HSE06 predicts that the V_Hf^{0} defect (14-fold site) in Hf2Zr2O (P4/mmm, #123) (40-atom cell, from the pure elements) (remark: doubtful: it includes the strain energy of another functional's geometry) has a defect formation energy of 2.9 eV. r2SCAN predicts that the Sb_P^{0} defect (site 6 of 6) in In6AlP6Sb (R3m, #160) (42-atom cell, from the pure elements) has a defect formation energy of 0.6 eV. HSE06 gives the V_Mo^{0} defect (site 3 of 3) in W4Mo3CrC8 (Amm2, #38) (32-atom cell, from the pure elements) (remark: doubtful: it includes the strain energy of another functional's geometry) a defect formation energy of 6.8 eV. HSE06 gives the N_i^{0} defect in CaCu7O12 (Im-3, #204) (40-atom cell, from the pure elements) (remark: doubtful: it includes the strain energy of another functional's geometry) a defect formation energy of 1.5 eV. r2SCAN+rVV10 predicts that the Ni_Fe^{0} defect in FePdNi (I4mm, #107) (27-atom cell, from the pure elements) has a defect formation energy of -0.1 eV. PBEsol gives a neutral In vacancy (site 2 of 2) in In2S3 (Fddd) (40-atom cell, S-rich) a defect formation energy of 3.3 eV. PBEsol predicts that the C_Al^{0} defect (site 1 of 2) in Hf4Nb2Al3C3 (C2/c, #15) (24-atom cell, from the pure elements) has a defect formation energy of 3.3 eV. r2SCAN gives the Pt_Ni^{0} defect in MgPt2Ni (P4/mmm, #123) (32-atom cell, from the pure elements) a defect formation energy of -0.2 eV. r2SCAN predicts that a neutral Sb-on-Sc antisite (3-fold site) in Sc3C2Sb (P63/mmc) (36-atom cell, from the pure elements) has a defect formation energy of 2.3 eV. PET-OMAD-S (machine-learned potential) gives the N_i^{0} defect in Ba6RhPd2Au (R3, #146) (30-atom cell, from the pure elements) a defect formation energy of -0.7 eV. r2SCAN+rVV10 predicts that the V_Sb^{0} defect (site 6 of 6) in InAl5Sb6 (Pm, #6) (48-atom cell, from the pure elements) (remark: doubtful: it includes the strain energy of another functional's geometry) has a defect formation energy of 4.2 eV. r2SCAN predicts that the V_Co^{0} defect (next to 6 Co, 5 Ni and 1 Pd) in Co5Pd4Ni3 (Cm, #8) (36-atom cell, from the pure elements) (remark: doubtful: it includes the strain energy of another functional's geometry) has a defect formation energy of 1.4 eV. rVV10 predicts that the V_Nb^{0} defect in HfNbSeTe3 (Pm, #6) (24-atom cell, from the pure elements) has a defect formation energy of 2.2 eV. TM gives the V_In^{0} defect in Rh2NiInC (P4/mmm, #123) (30-atom cell, from the pure elements) (remark: doubtful: it includes the strain energy of another functional's geometry) a defect formation energy of 2.4 eV. SevenNet-0 (machine-learned potential) gives the V_Ta^{0} defect (11-fold site) in Ta5Ni4P4 (P-1, #2) (26-atom cell, from the pure elements) a defect formation energy of 1.2 eV. mBEEF predicts that the V_Na^{0} defect (site 3 of 3) in disodium sulfite (P-3, #147) (36-atom cell, from the pure elements) (remark: doubtful: it includes the strain energy of another functional's geometry) has a defect formation energy of 3.9 eV.